## ScNi₆C₂TeS (Pm, No. 6)
DFT-LDA results
remark: doubtful: the cell and its end members may not have kept one structure
mixing energy relative to ScNi₆C₂Te₂ and ScNi₆C₂S₂ in the Pm structure: -3.226 meV/atom